DFT results

Within r2SCAN+rVV10, triclinic C₁₄H₁₄OSe [No. 2] is found to have an elastic constant (C24) of -3.5 GPa, an elastic constant (C25) of -0.2 GPa, an elastic constant (C26) of 2.7 GPa, an elastic constant (C34) of 0.6 GPa, an elastic constant (C35) of -7.4 GPa and an elastic constant (C36) of 0.4 GPa.

Within r2SCAN meta-GGA, rhombohedral PbMo₆Se₈ [No. 148] is found to have an elastic constant (C15) of -1.0 GPa.

NiGeF6 [R-3] was studied in r2SCAN+U, where its elastic constant (C11) equals 82.0 GPa, its elastic constant (C12) equals -9.2 GPa, its elastic constant (C13) equals 36.0 GPa, its elastic constant (C33) equals 121 GPa, its elastic constant (C44) equals 62.3 GPa and its elastic constant (C14) equals -26.7 GPa.

tetragonal CaPd₂As₂ [No. 139] was studied in r2SCAN meta-GGA, where its elastic constant (C11) equals 143 GPa, its elastic constant (C12) equals 58.3 GPa, its elastic constant (C13) equals 82.8 GPa, its elastic constant (C33) equals 152 GPa, its elastic constant (C44) equals 34.9 GPa and its elastic constant (C66) equals 17.7 GPa.

tetragonal U₂Co₂In [No. 127] was studied in r2SCAN meta-GGA, where its elastic constant (C11) equals 115 GPa, its elastic constant (C12) equals 62.5 GPa, its elastic constant (C13) equals 94.1 GPa, its elastic constant (C33) equals 108 GPa, its elastic constant (C44) equals 46.8 GPa and its elastic constant (C66) equals 49.1 GPa.

trigonal InTi₃Se₆ [No. 164] was studied in r2SCAN+rVV10 (remark: elastically unstable), where its elastic constant (C11) equals 107 GPa, its elastic constant (C12) equals 32.5 GPa, its elastic constant (C13) equals 17.3 GPa, its elastic constant (C33) equals 49.0 GPa, its elastic constant (C44) equals -0.4 GPa and its elastic constant (C14) equals -5.2 GPa.

Within r2SCAN meta-GGA, Rb4Nb2Si8O23 [P-1] is found to have an elastic constant (C11) of 129 GPa, an elastic constant (C12) of 15.9 GPa, an elastic constant (C13) of 48.7 GPa, an elastic constant (C22) of 80.4 GPa, an elastic constant (C23) of -9.6 GPa and an elastic constant (C33) of 133 GPa.

monoclinic HfTi₄Mn [No. 12] was studied in r2SCAN meta-GGA, where its elastic constant (C11) equals 239 GPa, its elastic constant (C12) equals 87.9 GPa, its elastic constant (C13) equals 81.2 GPa, its elastic constant (C22) equals 221 GPa, its elastic constant (C23) equals 74.9 GPa and its elastic constant (C33) equals 226 GPa.

monoclinic CoCr(PO₄)₂ [No. 11] was studied in r2SCAN+U, where its elastic constant (C44) equals 67.3 GPa, its elastic constant (C55) equals 60.0 GPa, its elastic constant (C66) equals 58.7 GPa, its elastic constant (C15) equals 0.7 GPa, its elastic constant (C25) equals 7.9 GPa and its elastic constant (C35) equals 0.4 GPa.

CsNa3U4Mo2O20 [P-1] was studied in r2SCAN meta-GGA, where its elastic constant (C45) equals 9.5 GPa, its elastic constant (C46) equals 4.3 GPa and its elastic constant (C56) equals 0.7 GPa.

Within r2SCAN+rVV10, C10H10Cl2 [P21] is found to have an elastic constant (C46) of 0.3 GPa.

Within r2SCAN meta-GGA, orthorhombic Tb₂ReB₆ [No. 55] is found to have an elastic constant (C11) of 470 GPa, an elastic constant (C12) of 66.6 GPa, an elastic constant (C13) of 111 GPa, an elastic constant (C22) of 468 GPa, an elastic constant (C23) of 106 GPa and an elastic constant (C33) of 415 GPa.

Fe13O15 [P-1] was studied in r2SCAN+U, where its elastic constant (C44) equals 62.7 GPa, its elastic constant (C55) equals 71.4 GPa, its elastic constant (C66) equals 66.3 GPa, its elastic constant (C14) equals 3.1 GPa, its elastic constant (C15) equals -8.9 GPa and its elastic constant (C16) equals 4.6 GPa.

triclinic C₁₁H₉ClN₂O₂ [No. 2] was studied in r2SCAN+rVV10, where its elastic constant (C24) equals 5.2 GPa, its elastic constant (C25) equals 0.9 GPa, its elastic constant (C26) equals 8.3 GPa, its elastic constant (C34) equals 5.6 GPa, its elastic constant (C35) equals -3.4 GPa and its elastic constant (C36) equals -3.0 GPa.

Within r2SCAN meta-GGA, monoclinic Ti₂Ta₂C₃ [No. 12] is found to have an elastic constant (C46) of -18.7 GPa.

Within r2SCAN meta-GGA, orthorhombic CuGeIrS₄ [No. 74] is found to have an elastic constant (C44) of 75.7 GPa, an elastic constant (C55) of 71.7 GPa and an elastic constant (C66) of 47.6 GPa.

monoclinic Sc₆BiAs₂Se₃ [No. 12] was studied in r2SCAN meta-GGA, where its elastic constant (C44) equals 74.1 GPa, its elastic constant (C55) equals 45.3 GPa, its elastic constant (C66) equals 43.1 GPa, its elastic constant (C15) equals 12.1 GPa, its elastic constant (C25) equals -6.2 GPa and its elastic constant (C35) equals -4.6 GPa.

Within r2SCAN meta-GGA, triclinic PdGaF₆ [No. 2] is found to have an elastic constant (C44) of 55.9 GPa, an elastic constant (C55) of 57.4 GPa, an elastic constant (C66) of 37.7 GPa, an elastic constant (C14) of 26.5 GPa, an elastic constant (C15) of -6.9 GPa and an elastic constant (C16) of 5.5 GPa.

Pd2Au2Al [I4/mmm] was studied in r2SCAN meta-GGA, where its elastic constant (C11) equals 213 GPa, its elastic constant (C12) equals 128 GPa, its elastic constant (C13) equals 149 GPa, its elastic constant (C33) equals 185 GPa, its elastic constant (C44) equals 54.3 GPa and its elastic constant (C66) equals 39.6 GPa.

Within r2SCAN meta-GGA, tetragonal MgGa₄Al₄ [No. 139] is found to have an elastic constant (C11) of 95.7 GPa, an elastic constant (C12) of 57.5 GPa, an elastic constant (C13) of 57.9 GPa, an elastic constant (C33) of 80.8 GPa, an elastic constant (C44) of 19.3 GPa and an elastic constant (C66) of 20.3 GPa.

orthorhombic Y₂NiIrAl [No. 44] was studied in r2SCAN meta-GGA, where its elastic constant (C11) equals 176 GPa, its elastic constant (C12) equals 97.6 GPa, its elastic constant (C13) equals 86.4 GPa, its elastic constant (C22) equals 161 GPa, its elastic constant (C23) equals 62.5 GPa and its elastic constant (C33) equals 191 GPa.

Within r2SCAN meta-GGA, YbGaGe [P63/mmc] is found to have an elastic constant (C11) of 131 GPa, an elastic constant (C12) of 47.3 GPa, an elastic constant (C13) of 45.5 GPa, an elastic constant (C33) of 56.1 GPa and an elastic constant (C44) of 52.4 GPa.

Within r2SCAN+rVV10, monoclinic SnN₂Se₂ [No. 12] is found to have an elastic constant (C44) of 4.6 GPa, an elastic constant (C55) of 2.8 GPa, an elastic constant (C66) of 28.1 GPa, an elastic constant (C15) of -1.7 GPa, an elastic constant (C25) of 1.8 GPa and an elastic constant (C35) of -0.4 GPa.

Within r2SCAN meta-GGA, Ba2PtSn [P21/m] (remark: elastically unstable) is found to have an elastic constant (C46) of 6.8 GPa.